Simulation summary

When CuCo2Hf (P4/mmm) (same cell size and shape as HfRh2Cu) is calculated with PBEsol+DMFT, the maximum long-time d-shell magnetic moment in the paramagnetic phase is 0.453 μ_B, the largest instantaneous d-shell magnetic moment is 1.474 μ_B and the quasiparticle mass enhancement factor m*/mb is 1.823. We ran PBEsol+DMFT on NiIr2 (P-3m1) (uniaxially strained by +1% along [11-20]) and found that its maximum long-time d-shell magnetic moment in the paramagnetic phase is 0.162 μ_B, its largest instantaneous d-shell magnetic moment is 1.052 μ_B and its quasiparticle mass enhancement factor m*/mb is 1.288. We ran PBEsol+DMFT on InNi2Sc (Immm) and found that its maximum long-time d-shell magnetic moment in the paramagnetic phase is 0.088 μ_B, its largest instantaneous d-shell magnetic moment is 0.988 μ_B and its quasiparticle mass enhancement factor m*/mb is 1.304. We ran PBEsol+DMFT on PtCrZr2 (Cmmm) and found that its maximum long-time d-shell magnetic moment in the paramagnetic phase is 0.767 μ_B, its largest instantaneous d-shell magnetic moment is 2.099 μ_B and its quasiparticle mass enhancement factor m*/mb is 1.447.